vdW-DF2 predicts that a neutral Ti(i) center in TiNbAlN in No. 187 (32 atoms/cell) has a mean density of states in a window of roughly ±0.4 eV centred on EF of 0.526 states/eV per atom.